Computed values

* non-crystalline In–Ga–Zn oxide with [In]:[Ga]:[Zn] = 3:1:1, O atom (bonded to 2 In, 1 Ga and 1 Zn at 1.93 to 2.34 Å), pristine, quenched model 7: LAK on r2SCAN geometries (remark: such values missed their lab check; a learned potential made the glass) oxygen-17 quadrupolar coupling C_Q 2.31 MHz
* amorphous GaZnO_x (Ga/Zn = 2/1), O atom (bonded to 2 Ga and 1 Zn; 3.01 Å from the defect) at interstitial H (charge -1; as H on metal; nearest metals Ga at 1.6 Å, Ga at 2.5 Å, Zn at 2.6 Å, Ga at 2.9 Å and Ga at 3.1 Å): HSE06 on r2SCAN geometries (remark: such values missed their lab check; a learned potential made the glass; usually not the lowest form at this charge) oxygen-17 quadrupolar coupling C_Q 5.47 MHz
* amorphous In-Ga-Zn oxide (In:Ga:Zn = 2:3:1), O atom (bonded to 2 In and 1 Ga; 3.92 Å from the defect) at interstitial H (charge -1; as a hydroxyl; nearest metals Ga at 2.4 Å, Zn at 2.6 Å, In at 2.8 Å, Ga at 3.0 Å and Ga at 3.1 Å): LAK on r2SCAN geometries (remark: such values missed their lab check; a learned potential made the glass; metals trap two of the electrons, and in HSE06 such forms are almost never as stable as charge +1; includes a lasting rearrangement of the glass) oxygen-17 quadrupolar coupling C_Q 5.57 MHz
* amorphous InZnO_x (In/Zn = 5/1), O atom (bonded to 1 In and 2 Zn at 1.87 to 2.03 Å), pristine, quenched model 6: LAK on r2SCAN geometries (remark: such values missed their lab check; a learned potential made the glass) oxygen-17 quadrupolar coupling C_Q 3.85 MHz
* amorphous InGaO_x (In/Ga = 1/1), O atom (bonded to 3 In and 1 Ga; to 2 In and 1 Ga without the defect; 3.77 Å from the defect) at an O vacancy holding one H (charge +1; as H on metal; the missing O was bonded to 3 In and 1 Ga; nearest metals In at 2.0 Å, In at 2.1 Å, Ga at 2.4 Å, In at 2.6 Å and In at 3.8 Å): HSE06 on r2SCAN geometries (remark: such values missed their lab check; a learned potential made the glass) oxygen-17 quadrupolar coupling C_Q -3.12 MHz
* amorphous In-Ga-Zn oxide (In:Ga:Zn = 3:2:1), O atom (bonded to 2 In and 1 Ga; 3.33 Å from the defect) at interstitial H (charge -1; as H on metal; nearest metals In at 1.8 Å, Ga at 2.4 Å, Ga at 2.9 Å, In at 2.9 Å and Zn at 3.0 Å): HSE06 on r2SCAN geometries (remark: such values missed their lab check; a learned potential made the glass; usually not the lowest form at this charge) oxygen-17 quadrupolar coupling C_Q -4.14 MHz
* amorphous In-Ga oxide (In:Ga = 2:1), O atom (of a hydroxyl; neighbours Ga at 1.93 Å (which has 5 O), In at 2.34 Å (6 O), In at 2.40 Å (5 O); H at 0.984 Å; 0.98 Å from the defect) at interstitial H (charge -1; as a hydroxyl; nearest metals Ga at 2.4 Å, In at 2.5 Å, In at 2.7 Å, In at 2.9 Å and In at 3.0 Å): HSE06 on r2SCAN geometries (remark: such values missed their lab check; a learned potential made the glass; the structure isn't a minimum in HSE06; it may ionize in a larger cell; metals trap two of the electrons, and in HSE06 such forms are almost never as stable as charge +1) oxygen-17 quadrupolar coupling C_Q -5.59 MHz, EFG tensor asymmetry 0.75
* amorphous GaZnO_x (Ga/Zn = 5/1), O atom (bonded to 3 Ga; 3.70 Å from the defect) at interstitial H (charge +1; as a hydroxyl; nearest metals Ga at 2.4 Å, Ga at 2.4 Å, Ga at 2.6 Å, Zn at 2.7 Å and Zn at 3.1 Å): LAK on r2SCAN geometries (remark: such values missed their lab check; a learned potential made the glass; the sign means little, as η is near 1) oxygen-17 quadrupolar coupling C_Q 3.31 MHz
* a-InGaZnO<sub>4</sub> at a low density of 4.75 g/cm³, O atom (bonded to 2 In and 1 Ga; to 2 In, 1 Ga and 1 Zn without the defect; 2.73 Å from the defect) at an O vacancy holding two H (charge 0; as two H on metals; the missing O was bonded to 2 In, 1 Ga and 1 Zn; nearest metals In at 2.0 Å, Ga at 2.3 Å, Zn at 2.6 Å, In at 2.6 Å and Zn at 3.5 Å): DFT (r2SCAN) (remark: such values missed their lab check; a learned potential made the glass; includes a lasting rearrangement of the glass) oxygen-17 quadrupolar coupling C_Q 3.11 MHz, EFG tensor asymmetry 0.58
* non-crystalline In–Ga–Zn oxide with [In]:[Ga]:[Zn] = 10:1:1, O atom (bonded to 4 In; 2.74 Å from the defect) at an O vacancy (charge 0; the missing O was bonded to 4 In; nearest metals In at 1.7 Å, In at 2.0 Å, In at 2.5 Å, In at 2.9 Å and Zn at 3.7 Å): DFT (r2SCAN) (remark: such values missed their lab check; a learned potential made the glass) oxygen-17 quadrupolar coupling C_Q 3.53 MHz, EFG tensor asymmetry 0.54
* amorphous Ga2O3, O atom (bonded to 3 Ga; 3.88 Å from the defect) at an O vacancy (charge +2; the missing O was bonded to 3 Ga; nearest metals Ga at 2.4 Å, Ga at 2.7 Å, Ga at 2.8 Å, Ga at 3.0 Å and Ga at 3.0 Å): HSE06 on r2SCAN geometries (remark: such values missed their lab check; a learned potential made the glass) oxygen-17 quadrupolar coupling C_Q 4.68 MHz
* amorphous InGaO_x (In/Ga = 1/2), O atom (bonded to 1 In and 2 Ga; 2.75 Å from the defect) at an O vacancy holding one H (charge +1; as H on metal; the missing O was bonded to 3 Ga; nearest metals Ga at 1.9 Å, Ga at 2.3 Å, Ga at 2.7 Å, Ga at 2.9 Å and Ga at 2.9 Å): HSE06 on r2SCAN geometries (remark: such values missed their lab check; a learned potential made the glass) oxygen-17 quadrupolar coupling C_Q 5.50 MHz
* amorphous GaZnO_x (Ga/Zn = 1/1), O atom (bonded to 2 Ga and 1 Zn; 3.21 Å from the defect) at an O vacancy with one H 3.9 Å away (charge -1; as H on metal; the missing O was bonded to 3 Ga; the metals nearest to the vacant site are Ga at 1.3 Å, Ga at 1.5 Å, Zn at 1.8 Å, Zn at 3.2 Å and Zn at 3.3 Å): DFT (r2SCAN) (remark: such values missed their lab check; a learned potential made the glass; metals trap two of the electrons) oxygen-17 quadrupolar coupling C_Q 5.77 MHz, EFG tensor asymmetry 0.52
* amorphous InZnO_x (In/Zn = 1/3), O atom (bonded to 2 In and 2 Zn; 3.50 Å from the defect) at an O vacancy holding two H (charge 0; as two H on metals; the missing O was bonded to 4 Zn; nearest metals Zn at 1.7 Å, Zn at 2.0 Å, Zn at 2.5 Å, Zn at 3.1 Å and Zn at 3.4 Å): HSE06 on r2SCAN geometries (remark: such values missed their lab check; a learned potential made the glass; includes a lasting rearrangement of the glass; the sign means little, as η is near 1) oxygen-17 quadrupolar coupling C_Q 1.16 MHz
* non-crystalline In–Ga–Zn oxide with [In]:[Ga]:[Zn] = 5:1:6, O atom (bonded to 1 In and 3 Zn; 3.70 Å from the defect) at interstitial H (charge -1; as H on metal; nearest metals Zn at 1.7 Å, Zn at 1.8 Å, Zn at 2.9 Å, Zn at 2.9 Å and In at 3.1 Å): LAK on r2SCAN geometries (remark: such values missed their lab check; a learned potential made the glass; usually not the lowest form at this charge) oxygen-17 quadrupolar coupling C_Q -4.62 MHz
* amorphous In<sub>2</sub>O<sub>3</sub> (a-In<sub>2</sub>O<sub>3</sub>), O atom (bonded to 3 In at 2.04 to 2.11 Å) (the higher in coupling of 2 such), pristine, quenched model 7: r2SCAN with semicore states (remark: such values missed their lab check; a learned potential made the glass) oxygen-17 quadrupolar coupling C_Q 6.19 MHz